{"compound": "gas-phase abstraction Cu(P(CH3)3)(acac) + O → Cu(P(CH2)(CH3)2)(acac) + OH", "system": "acac: acetylacetonate", "method": "ωB97X-D3(BJ)", "q_Cu (Hirshfeld, product 1) [e]": 0.46, "d(O–H) of the new bond in the second product [Å]": 0.98, "Mayer bond order of the second product's new oxygen–hydrogen bond": 0.99, "charge on the oxygen centre in the second product by Hirshfeld partitioning [e]": -0.17}